Simulation summary

crystal  symmetry  case  measured  method  remark  result
tetragonal Se2 Ti3  I4/mmm  -  -  BEEF-vdW  -  bulk modulus 45 GPa
trigonal Ba1 Ir1 O6 Pd1  P312  -  -  MACE-MPA-0 (machine-learned potential)  without LO-TO splitting  highest zone-center phonon 607 cm-1
orthorhombic Ag1 Cu1 La4 Mg6  Fmm2  -  -  r2SCAN  -  volume 27 Å³/atom
trigonal C1 N1 Ta1 Ti1  P31m  -  -  LAK  -  density of states within about 0.4 eV of the Fermi level 0.366 states/eV per atom
tetragonal C1 Ta4  I4₁/amd  -  -  PET-OMAD-S (machine-learned potential)  -  shear modulus (Hill average) 100.5 GPa; Young's modulus (Hill average) 264.3 GPa; elastic constant C11 401.8 GPa; elastic constant C12 169.2 GPa; elastic constant C13 159.0 GPa; elastic constant C33 367.5 GPa
stannite silver zinc tin sulfide  -  -  -  PBEsol  doubtful: the gap is so narrow that the bands may be crossed or inverted  calculated smallest direct gap 0.123 eV
tetragonal Au2 Sn2 Sr1  I4/mmm  -  -  PBEsol  -  bulk modulus 70 GPa
tetragonal Cu1 Mg1 Na1 Se4 Sn1  I-4  -  -  r2SCAN  -  lowest optical phonon at the zone centre (negative if imaginary) 52.35 cm⁻¹
cubic manganese hexafluorozirconate  -  (001) plane strained biaxially by +1%  -  PBE0  -  magnetic moment 0.6 μB/atom
orthorhombic In1 N3 Sc2  Immm  (010) plane strained biaxially by -0.8%  -  HSE06  -  calculated smallest direct gap 2.966 eV
LaPdNi4  Cmmm  -  -  PBEsol  -  lowest optical phonon at the zone centre (negative if imaginary) 82.13 cm⁻¹
trigonal Ag1 Cu2 Na1 Se2  P-3m1  -  -  PET-OMat-S (machine-learned potential)  -  volume 19 Å³/atom
Ge3Si4  R-3m  -  -  PET-MAD-S 1.6 (machine-learned potential)  -  volume 21 Å³/atom
orthorhombic ordered Sn₀.₃₇₅Si₀.₁₂₅Ge₀.₅  Amm2  -  -  r2SCAN  -  lowest optical phonon at the zone centre (negative if imaginary) 45.36 cm⁻¹
hexagonal Li3 Zn1  P-6m2  -  -  MACE-MPA-0 (machine-learned potential)  -  volume 17 Å³/atom
LiYC  F-43m  -  -  SCAN  -  calculated smallest direct gap 1.032 eV
Ru3Al5  P2/m  -  -  PET-MAD-S 1.6 (machine-learned potential)  -  bulk modulus 127 GPa
tetragonal ordered In₀.₂₅Ga₀.₅Al₀.₂₅Sb  I-42m  -  -  HSE06  -  volume 30 Å³/atom
tetragonal Mg1 Y2  P4/mmm  -  -  LDA  -  formation energy -0.1 eV/atom
monoclinic ordered InTeBr₀.₅I₀.₅  Cm  -  -  PET-OMat-S+D3(BJ) (machine-learned potential)  -  volume 37 Å³/atom
tetragonal ordered Mg₀.₅Zn₀.₅O  P-4m2  ε_[001] = -2%, uniaxial  Mg0.5Zn0.5O (alloy): band gap = 4.5 eV (film)  BLYP  -  calculated band gap 2.0 eV
monoclinic Nb2 Ta2 Zr1  C2/m  -  -  r2SCAN+SOC  -  volume 19 Å³/atom
cubic Ir1 Li1 Sn1 Ti1  F-43m  -  -  PET-OMAD-S (machine-learned potential)  without LO-TO splitting  highest zone-center phonon 390 cm-1
rhombohedral Ag1 F6 K1  R-3m  under an applied pressure of 6 GPa  -  HSE06  -  calculated smallest direct gap 3.317 eV
Y2PtCu  P4/mmm  -  -  PET-MAD-S 1.6 (machine-learned potential)  -  shear modulus (Hill average) 34.29 GPa; Young's modulus (Hill average) 90.85 GPa; elastic constant C11 129.4 GPa; elastic constant C12 62.57 GPa; elastic constant C13 64.54 GPa; elastic constant C33 135.9 GPa
tetragonal Bi1 Cs2 F5 O1  I4mm  -  -  PBE0  without LO-TO splitting  highest zone-center phonon 701 cm-1
tetragonal In2 Sb1 Se1  P4/mmm  -  -  PBEsol  -  lowest optical phonon at the zone centre (negative if imaginary) 14.65 cm⁻¹
monoclinic Nb1 Si6 Ta1 Ti1  P2  -  -  HSE06  -  calculated band gap 0.0 eV
GaAl2B2P5  Imm2  -  -  PET-OMAD-S (machine-learned potential)  -  shear modulus (Hill average) 60.03 GPa; Young's modulus (Hill average) 151.8 GPa; Poisson's ratio (Hill average) 0.264; Vickers hardness (empirical estimate) 9.065 GPa; longitudinal speed of sound in a polycrystal 7.859 km/s; transverse speed of sound in a polycrystal 4.449 km/s
Y2InAl  Amm2  on the lattice of Y2InSn  -  r2SCAN  -  resistivity at 300 K 54 μΩ cm
cubic Bi1 Hf1 Ni1  F-43m  -  -  SevenNet-0 (machine-learned potential)  -  volume 20 Å³/atom
tetragonal Cu4 Ni1 Ru1  P4/mmm  -  -  HSEsol+SOC  -  density of states within about 0.2 eV of the Fermi level 0.433 states/eV per atom